r²SCAN + transition-state theory with r²SCAN vibrations gives zirconium monosilicide (Cmcm) (stoichiometric composition) (remark: this method missed its lab check on diffusion in compounds; a lower path may exist) an activation energy for net-transport (non-tracer) diffusion of whole formula units along the a axis at 300 °C of 5.95 eV, a base-10 logarithm of the formula-unit diffusion coefficient for net, non-tracer transport parallel to a, in cm²/s, at 100 °C of -79.9, a base-10 logarithm of the formula-unit diffusion coefficient for net, non-tracer transport parallel to a, in cm²/s, at 300 °C of -51.9, a base-10 logarithm of the formula-unit diffusion coefficient for net, non-tracer transport parallel to a, in cm²/s, at 400 °C of -44.1, a frequency factor D0 for net diffusion of complete formula units along [100], not tracer diffusion of 3 cm²/s and a Va of Df.u. parallel to the a-axis (net-transport diffusivity of whole formula units, not tracer) of 1.51 atomic volumes.
r²SCAN + transition-state theory with r²SCAN vibrations gives iridium monosilicide (Pnma) (Si-rich by 0.2 at.%) (remark: this method missed its lab check on diffusion in compounds; the perfect crystal would probably distort at 0 K; a lower path may exist; the crystal distorts easily, so it may depend on the cell; may not be converged with the cell's size) a diffusion activation energy Q in the c direction at 300 °C for net transport of entire formula units (not tracer diffusion) of 3.26 eV, a base-10 logarithm of the formula-unit diffusion coefficient for net, non-tracer transport parallel to c, in cm²/s, at 100 °C of -48.1, a base-10 logarithm of the formula-unit diffusion coefficient for net, non-tracer transport parallel to c, in cm²/s, at 300 °C of -32.7, a base-10 logarithm of the formula-unit diffusion coefficient for net, non-tracer transport parallel to c, in cm²/s, at 400 °C of -28.4, a D0,c(formula unit), net transport, not tracer of 0.0001 cm²/s and a diffusional activation volume, net transport of stoichiometric formula units rather than tracer, c direction of 0.94 atomic volumes.
PBEsol + transition-state theory with r²SCAN vibrations predicts that hafnium monosilicide (Pnma) (stoichiometric composition) (remark: the same calculation in r2SCAN missed its lab check on diffusion in compounds; a lower path may exist) has an activation energy for net-transport (non-tracer) diffusion of whole formula units along the a axis at 300 °C of 6.17 eV, a base-10 logarithm of the formula-unit diffusion coefficient for net, non-tracer transport parallel to a, in cm²/s, at 100 °C of -82.8, a base-10 logarithm of the formula-unit diffusion coefficient for net, non-tracer transport parallel to a, in cm²/s, at 300 °C of -53.7 and a base-10 logarithm of the formula-unit diffusion coefficient for net, non-tracer transport parallel to a, in cm²/s, at 400 °C of -45.6.
RPBE + transition-state theory with r²SCAN vibrations predicts that Al8Mo3 (C2/m) (0.2 at.% excess Mo, cell with β = 101°) (remark: the same calculation in r2SCAN missed its lab check on diffusion in compounds; a lower path may exist) has an activation energy for net-transport (non-tracer) diffusion of whole formula units along the a axis at 300 °C of 2.63 eV, a base-10 logarithm of the formula-unit diffusion coefficient for net, non-tracer transport parallel to a, in cm²/s, at 100 °C of -38.2, a base-10 logarithm of the formula-unit diffusion coefficient for net, non-tracer transport parallel to a, in cm²/s, at 300 °C of -25.7 and a base-10 logarithm of the formula-unit diffusion coefficient for net, non-tracer transport parallel to a, in cm²/s, at 400 °C of -22.3.
r²SCAN + transition-state theory with r²SCAN vibrations predicts that vanadium disilicide (P6₂22) (V-rich by 0.2 at.%) (remark: this method missed its lab check on diffusion in compounds; leaves out a mechanism that could be faster; a lower path may exist) has an in-plane (basal) diffusion activation energy Q at 300 °C for net transport of entire formula units (not tracer diffusion) of 5.73 eV, a log10 of the mass-transport (not tracer) diffusion coefficient of whole formula units in cm²/s at 100 °C in the basal plane of -77.4, a log10 of the mass-transport (not tracer) diffusion coefficient of whole formula units in cm²/s at 300 °C in the basal plane of -50.4, a log10 of the mass-transport (not tracer) diffusion coefficient of whole formula units in cm²/s at 400 °C in the basal plane of -42.9, a pre-exponential factor of the net-transport (non-tracer) diffusion coefficient of whole formula units in the basal plane of 0.9 cm²/s and a ΔV* of the net-transport diffusivity of whole formula units (not tracer), in the basal plane of 0.69 atomic volumes.
r²SCAN + transition-state theory with r²SCAN vibrations gives LaSi2 (I41/amd) (stoichiometric crystal) (remark: this method missed its lab check on diffusion in compounds; leaves out a mechanism that could be faster; a lower path may exist) an in-plane (basal) diffusion activation energy Q at 300 °C for net transport of entire formula units (not tracer diffusion) of 3.35 eV, a log10 of the mass-transport (not tracer) diffusion coefficient of whole formula units in cm²/s at 100 °C in the basal plane of -45.9, a log10 of the mass-transport (not tracer) diffusion coefficient of whole formula units in cm²/s at 300 °C in the basal plane of -30.1, a log10 of the mass-transport (not tracer) diffusion coefficient of whole formula units in cm²/s at 400 °C in the basal plane of -25.8, a pre-exponential factor of the net-transport (non-tracer) diffusion coefficient of whole formula units in the basal plane of 0.2 cm²/s and a ΔV* of the net-transport diffusivity of whole formula units (not tracer), in the basal plane of 1.87 atomic volumes.
RPBE + transition-state theory with r²SCAN vibrations gives Al3Zr (Pm-3m) (0.2 at.% excess Al) (remark: the same calculation in r2SCAN missed its lab check on diffusion in compounds; a lower path may exist) an Ea(Df.u., 300 °C) for net transport of whole formula units, non-tracer of 3.15 eV, a log10 of the mass-transport (not tracer) diffusion coefficient of whole formula units in cm²/s at 100 °C of -39.9, a log10 of the mass-transport (not tracer) diffusion coefficient of whole formula units in cm²/s at 300 °C of -25.6 and a log10 of the mass-transport (not tracer) diffusion coefficient of whole formula units in cm²/s at 400 °C of -21.5.
RPBE + transition-state theory with r²SCAN vibrations gives pentamolybdenum trisilicide (I4/mcm) (Mo-rich by 0.2 at.%) (remark: the same calculation in r2SCAN missed its lab check on diffusion in compounds; a lower path may exist) a diffusion activation energy Q in the c direction at 300 °C for net transport of entire formula units (not tracer diffusion) of 3.33 eV, a base-10 logarithm of the formula-unit diffusion coefficient for net, non-tracer transport parallel to c, in cm²/s, at 100 °C of -44.9, a base-10 logarithm of the formula-unit diffusion coefficient for net, non-tracer transport parallel to c, in cm²/s, at 300 °C of -29.2 and a base-10 logarithm of the formula-unit diffusion coefficient for net, non-tracer transport parallel to c, in cm²/s, at 400 °C of -24.9.
r²SCAN + transition-state theory with r²SCAN vibrations gives AuAl (P21/m) (stoichiometric crystal, cell with β = 92°) (remark: this method missed its lab check on diffusion in compounds; a lower path may exist) a Arrhenius activation energy at 300 °C of the net-transport (not tracer) diffusivity of whole formula units (across (001)) of 2.12 eV, a log10 of the net-transport (not tracer) diffusivity of whole formula units in cm²/s at 100 °C (across (001)) of -28.8, a log10 of the net-transport (not tracer) diffusivity of whole formula units in cm²/s at 300 °C (across (001)) of -18.8, a log10 of the net-transport (not tracer) diffusivity of whole formula units in cm²/s at 400 °C (across (001)) of -16.1, a frequency factor D0 for net diffusive transport of complete formula units along the normal to (001) (non-tracer) of 0.6 cm²/s and an activation volume of the net-transport (not tracer) diffusivity of whole formula units (across (001)) of 1.01 atomic volumes.
PBEsol + transition-state theory with r²SCAN vibrations predicts that W5Si3 (I4/mcm) (stoichiometric crystal) (remark: the same calculation in r2SCAN missed its lab check on diffusion in compounds; leaves out a mechanism that could be faster; a lower path may exist) has a diffusion activation energy Q in the c direction at 300 °C for net transport of entire formula units (not tracer diffusion) of 3.38 eV, a base-10 logarithm of the formula-unit diffusion coefficient for net, non-tracer transport parallel to c, in cm²/s, at 100 °C of -46.6, a base-10 logarithm of the formula-unit diffusion coefficient for net, non-tracer transport parallel to c, in cm²/s, at 300 °C of -30.7 and a base-10 logarithm of the formula-unit diffusion coefficient for net, non-tracer transport parallel to c, in cm²/s, at 400 °C of -26.3.
RPBE + transition-state theory with r²SCAN vibrations gives lutetium monosilicide (Cmcm) (Si-rich by 0.2 at.%) (remark: the same calculation in r2SCAN missed its lab check on diffusion in compounds; a lower path may exist) a diffusion activation energy Q in the c direction at 300 °C for net transport of entire formula units (not tracer diffusion) of 2.79 eV, a base-10 logarithm of the formula-unit diffusion coefficient for net, non-tracer transport parallel to c, in cm²/s, at 100 °C of -40.3, a base-10 logarithm of the formula-unit diffusion coefficient for net, non-tracer transport parallel to c, in cm²/s, at 300 °C of -27.3 and a base-10 logarithm of the formula-unit diffusion coefficient for net, non-tracer transport parallel to c, in cm²/s, at 400 °C of -23.6.
PBEsol + transition-state theory with r²SCAN vibrations predicts that niobium disilicide (P6₂22) (stoichiometric composition) (remark: the same calculation in r2SCAN missed its lab check on diffusion in compounds; a lower path may exist) has an in-plane (basal) diffusion activation energy Q at 300 °C for net transport of entire formula units (not tracer diffusion) of 6.55 eV, a log10 of the mass-transport (not tracer) diffusion coefficient of whole formula units in cm²/s at 100 °C in the basal plane of -88.0, a log10 of the mass-transport (not tracer) diffusion coefficient of whole formula units in cm²/s at 300 °C in the basal plane of -57.0 and a log10 of the mass-transport (not tracer) diffusion coefficient of whole formula units in cm²/s at 400 °C in the basal plane of -48.5.
r²SCAN + transition-state theory with r²SCAN vibrations predicts that Al₂Lu (Fd-3m) (Lu-rich by 0.2 at.%) (remark: this method missed its lab check on diffusion in compounds; a lower path may exist) has an Ea(Df.u., 300 °C) for net transport of whole formula units, non-tracer of 2.03 eV, a log10 of the mass-transport (not tracer) diffusion coefficient of whole formula units in cm²/s at 100 °C of -31.3, a log10 of the mass-transport (not tracer) diffusion coefficient of whole formula units in cm²/s at 300 °C of -21.7, a log10 of the mass-transport (not tracer) diffusion coefficient of whole formula units in cm²/s at 400 °C of -19.1, a pre-exponential factor of the net-transport (non-tracer) diffusion coefficient of whole formula units of 0.0001 cm²/s and a formula-unit diffusion activation volume for net mass transport, not tracer diffusion of 0.67 atomic volumes.
RPBE + transition-state theory with r²SCAN vibrations predicts that PtAl (P2₁3) (Pt-rich by 0.2 at.%) (remark: the same calculation in r2SCAN missed its lab check on diffusion in compounds; a lower path may exist) has an Ea(Df.u., 300 °C) for net transport of whole formula units, non-tracer of 1.68 eV, a log10 of the mass-transport (not tracer) diffusion coefficient of whole formula units in cm²/s at 100 °C of -27.0, a log10 of the mass-transport (not tracer) diffusion coefficient of whole formula units in cm²/s at 300 °C of -19.1 and a log10 of the mass-transport (not tracer) diffusion coefficient of whole formula units in cm²/s at 400 °C of -16.9.
RPBE + transition-state theory with r²SCAN vibrations gives hafnium disilicide (Cmcm) (Si-rich by 0.2 at.%) (remark: the same calculation in r2SCAN missed its lab check on diffusion in compounds; a lower path may exist) a diffusion activation energy Q in the c direction at 300 °C for net transport of entire formula units (not tracer diffusion) of 3.18 eV, a base-10 logarithm of the formula-unit diffusion coefficient for net, non-tracer transport parallel to c, in cm²/s, at 100 °C of -44.3, a base-10 logarithm of the formula-unit diffusion coefficient for net, non-tracer transport parallel to c, in cm²/s, at 300 °C of -29.3 and a base-10 logarithm of the formula-unit diffusion coefficient for net, non-tracer transport parallel to c, in cm²/s, at 400 °C of -25.1.
PBEsol + transition-state theory with r²SCAN vibrations predicts that zirconium disilicide (Cmcm) (Si-rich by 0.2 at.%) (remark: the same calculation in r2SCAN missed its lab check on diffusion in compounds; a lower path may exist) has a diffusion activation energy Q in the b direction at 300 °C for net transport of entire formula units (not tracer diffusion) of 5.34 eV, a log10 of the mass-transport (not tracer) diffusion coefficient of whole formula units in cm²/s at 100 °C along the b axis of -74.8, a log10 of the mass-transport (not tracer) diffusion coefficient of whole formula units in cm²/s at 300 °C along the b axis of -49.6 and a log10 of the mass-transport (not tracer) diffusion coefficient of whole formula units in cm²/s at 400 °C along the b axis of -42.6.